First-principles data

We ran r2SCAN on HSE06 geometries on Ni replacing Al (Ni_Al) in wurtzite AlN (P63mc) (charge -2, spin 1/2, about Cs symmetry, nucleus: Al with 4 N at 1.82 to 1.91 Å, 3.17 Å from the atom with the most spin) (remark: the isotropic part lacks core polarization) and found that its isotropic hyperfine parameter a for ²⁷Al is 2.62 MHz and its b(²⁷Al) = (A∥ − A_iso)/2 is 0.58 MHz. When the N-N pair (N_O–N_O) in θ-Al2O3 (charge -1, spin 1/2, on the O site with 3 Al at a mean 1.79 Å and the O site with 3 Al at a mean 1.79 Å, about C2h symmetry, nucleus: Al with 1 N at 1.85 Å and 5 O at 1.90 to 2.05 Å, 1.85 Å from the atom with the most spin, mean of 2 alike) is calculated with r2SCAN on HSE06 geometries (remark: this charge is never the stable one; the isotropic part lacks core polarization), the isotropic hyperfine parameter a for ²⁷Al is -20.7 MHz and the b(²⁷Al) = (A∥ − A_iso)/2 is -0.64 MHz.